First-principles data

Compound; Case; Theory; Remark; Result
CH3C(O)2CHC(CH3)O + O → CH3C(O)2CHC(CH2)O + OH reaction with all species adsorbed on Ru(10-11); -; optB88-vdW//rev-vdW-DF2; not checked against measurements; reaction energy (each species adsorbed separately) 0.10 eV
clean Mo(110) surface; "reaction MoO2Cl2 → MoO2Cl2* (between the inhibitors) at a full inhibitor layer of ethanethiol (bound by EtSH → C2H5S* + ½ H2; 5.9 per nm²), less one molecule per cell,, 1.54 nm² supercell"; r2SCAN+rVV10; not checked against measurements; reaction energy (from the separated reactants to the adsorbed products) -3.64 eV